DFT results

Task: estimate the ωB97X-D3(BJ) result for the gas-phase protolysis WH(O)Cl3 + H2 → WH2(O)Cl2 + HCl.
Answer: distance between the newly bonded W and H atoms in the first product 1.68 Å, Mayer bond order of the first product's new tungsten–hydrogen bond 0.92, Hirshfeld atomic charge of tungsten in product 1 0.60 e, length of the newly formed H–Cl bond in the second product 1.28 Å and Mayer's bond order for the new hydrogen-chlorine bond in the second-listed product 0.99